## CoPd2NiGe4 in Pm
PBEsol results
formation energy: -0.4 eV/atom

## rhombohedral Al2PSb in R3m, at 2 GPa
PBEsol results
volume: 24 Å³/atom

## monoclinic TaNb3Se6 in Pm
GFN1-xTB (tight binding) results
volume: 18 Å³/atom

## monoclinic ZrMoS5 in Pm, at 4 GPa
PBE results
density: 3.835 g/cm³
mean distance to the nearest neighbour: 2.335 Å
shortest distance from Mo to its first shell of neighbours: 2.178 Å
longest distance from Mo to its first shell of neighbours: 2.659 Å
change in volume: -11.78 %